Simulation summary

At the r2SCAN meta-GGA level, P substituting for Ni at the Σ5 (310)[001] symmetric tilt grain boundary in fluorite NiSi2 (most stable site, one solute atom per 0.92 nm²) shows a shortest P-Ni distance from the solute of 2.26 angstrom, a shortest P-Si distance from the solute of 2.30 angstrom, a Bader partial charge of the P impurity atom of -0.75 e and a V_Voronoi of the P solute of 14.8 Å3.